Calculated properties

1. Sc2CoAs in Amm2: MACE-MPA-0 (machine-learned potential) (remark: without LO-TO splitting) highest optical phonon frequency at Γ 216 cm⁻¹